With rev-vdW-DF2//r2SCAN+rVV10, we obtain for the reaction HfCpCl3 → Hf(C5H5)Cl2* + Cl* (HfCpCl3 = trichloro(cyclopentadienyl)hafnium) on bare Ru(0001) slab (in-plane cell area 1.01 nm²) (remark: not checked against measurements) a reaction energy from the separated reactants to the adsorbed products of -2.68 eV.

With r2SCAN ΔSCF on r2SCAN+rVV10 geometries, we obtain for a surface Si atom (bonded to 3 Si, and to Zr of the adsorbate; 0.2 Å below the adsorbate-free surface's top heavy atom; one of 2 alike) beside reacted ZrCl4 (split into Cl2Zr (on Si) and 2 × Cl (on Si)) on bare Si(100) slab with p(2×2) dimer buckling (adsorbate coverage of 0.85 per nm²) (remark: its lab check passed, but had no case like this; other products may be lower) an EB(Si 2p3/2) (adsorbate-free surface E_vac = 0, calibrated to one experimental line) of 103.92 eV, an EB(Si 2p3/2) − EB(substrate Si 2p3/2) of -0.32 eV, an initial-state component of the Si 2p3/2 binding energy shift with respect to the substrate line of -0.32 eV and a core-hole screening contribution to the Si 2p3/2 BE shift relative to the substrate signal of 0.00 eV.

With HISS, we obtain for oxygen interstitial defect in a-Ga-Zn-O, Ga/Zn = 2/1 (at a site where it rests at charge 0 as a peroxide ion, with O bonded to Zn at 1.94 Å, Ga at 2.20 Å, and O bonded to Ga at 1.90 Å, Zn at 2.00 Å, Fermi level at the conduction band minimum, against ½O2) (remark: a learned potential made the glass; not checked against measurements, and a related check on crystals missed; one site in one model) an energy of formation for charge state 0 of 1.03 eV and an energy of formation for charge state -2 of -2.19 eV.

Calculations on a single interstitial V atom in a-Ta36Si14N50 (inserted into the largest voids, then relaxed, average over sites) with r2SCAN (remark: a learned potential made the glass) yield a QTAIM charge of V at the saddle point of the hop with the smallest migration barrier of 1.27 e, an atoms-in-molecules (AIM) volume of V at the saddle of the easiest diffusion jump of 10.6 Å3, a local magnetic moment of V at the transition state of the lowest-barrier jump of 1.40 μB and a d_min(V–X), X = any atom, at the lowest-energy-barrier saddle point of 1.95 Å.

With rev-vdW-DF2, we obtain for SiH3F* on Mo(111) (remark: some starts fell apart, so it may be short-lived) a nearest-neighbour Si_ads–Mo_surf distance of 2.45 Å, a nearest-neighbour H_ads–Mo_surf distance of 1.88 Å, a d_F–Si of the adsorbed species of 1.63 Å and a longest intra-adsorbate Si-H bond length of 1.76 Å.

Calculations on the Si primary knock-on atom (PKA) in SiC (P6_3mc, No. 186) (4H, one of the symmetry-inequivalent sites, CN = 4 (C), 192-atom box, 0 K, E_PKA = 24.8 eV, directed toward a NN ~3° off the bond line, 3° to the closest NN direction, 109° to c, impact parameter b = 0.1 Å for C at 1.9 Å downrange, single run) with r2SCAN molecular dynamics yield a number of C lattice sites left unoccupied of 1, a number of Si lattice sites left unoccupied of 0.00, a total number of atoms left in interstitial, off-lattice or antisite positions of 2, a number of same-species replacements of 0.00 and a final PKA distance d_final from its starting site of 0.2 Å.

With transition-state theory on optB88-vdW//r2SCAN+rVV10, we obtain for the reaction O-H* + ZnEt2 → O-ZnEt* + C2H6 (ZnEt2 = diethylzinc) at a full inhibitor layer of (dimethylamino)trimethylsilane (bound by SiMe3(NMe2) + H* → SiC3H9* + C2H7N; 2.8 per nm²) on amorphous SiO2 with 4.1 OH/nm² (1.45 nm² periodic slab, gas held at 10 Pa) (remark: not checked against measurements; one patch of a glass that a learned potential made; the slab has a lower form; with estimated vibrations) an Arrhenius Ea of the reaction from the adsorbed state at 250 °C of 1.07 eV, a log10 of the rate constant from the adsorbed state in s⁻¹ at 250 °C of 0.9, a base-10 logarithm of the reverse rate coefficient in s⁻¹ at 250 °C of -5.7, a log10 of the rate coefficient for desorption of the gaseous product in s⁻¹ at 250 °C of 12.1 and a log10 of the reaction probability per impingement at T = 250 °C of -10.4.

With HSE06 on r2SCAN geometries, we obtain for an In atom (bonded to 6 O; 2.63 Å from the defect) at interstitial H (charge -1; as a hydroxyl; nearest metals Zn at 2.5 Å, In at 2.6 Å, In at 2.6 Å, Zn at 2.9 Å and Ga at 3.0 Å) in amorphous phase of In-Ga-Zn-O with 2:2:1 cation stoichiometry (remark: such values missed their lab check, which had only other elements; a learned potential made the glass; metals trap two of the electrons, and in HSE06 such forms are almost never as stable as charge +1; includes a lasting rearrangement of the glass) a C_Q(¹¹⁵In) of -180 MHz.

Calculations on randomly placed Si vacancies in CoSi2 (Fm-3m) (12.1 per 100 lattice sites, or 18% of the Si sites, atoms at rest, averaged over directions) with r2SCAN + Kubo-Greenwood on PBEsol geometries (remark: not checked against measurements; the lattice partly rebuilt itself on relaxing; a cell changed shape, which a film might not allow; not fully relaxed) yield a residual (zero-temperature) resistivity of 291 uOhm cm and a ρ_res/c (c = defect concentration) of 24 μΩ cm per % of sites.

With PBEsol ΔSCF on HSE06 geometries, we obtain for a Si atom (bonded to 1 F at 1.59 Å, 1 O at 1.62 Å and 2 Si at 2.33 to 2.36 Å; bonded to the added F; 0.8 Å into the Si from the interface) at a Si dangling bond (backed by two Si and one O) with added F (charge 0; 0.2 Å into the Si from the interface) in a stack of model 3 of the SiO2/Si(001) interface (remark: atoms' shifts narrowly missed their lab check; one small model of the interface; the frozen core made Si's shifts 12% too large in test molecules) a Si 2p binding energy shift with respect to the average in the interior of defect-free silicon of 1.77 eV, an initial-state term of the Si 2p XPS chemical shift, measured from the mean peak position within the Si layer of the defect-free model of 1.05 eV and a Si 2p BE shift due to core-hole screening, relative to the mean line inside the Si in the absence of the defect of 0.72 eV.

With RPBE//r2SCAN+rVV10, we obtain for the reaction HCl(g) → HCl(surface, split or whole) on HCl/anatase-TiO2(101) (coverage 0.9 nm⁻², clean starting surface) (1.16 nm² slab cell) (remark: not checked against measurements) a coverage-averaged reaction energy, 0 → this coverage of -0.42 eV.

With LAK on r2SCAN geometries, we obtain for an In atom (bonded to 5 O; 2.61 Å from the defect) at interstitial H (charge -1; as a hydroxyl; nearest metals Ga at 2.4 Å, In at 2.5 Å, In at 2.6 Å, In at 2.8 Å and Ga at 3.0 Å) in amorphous InGaZnO4 of low density (4.75 g/cm³) (remark: such values missed their lab check, which had only other elements; a learned potential made the glass; it may ionize in a larger cell; metals trap two of the electrons, and in HSE06 such forms are almost never as stable as charge +1) a C_Q(¹¹⁵In) of -175 MHz.